rhombohedral In1 Se2 Y1 (R-3m) by PET-OMat-S (machine-learned potential) -> formation energy -1.33 eV/atom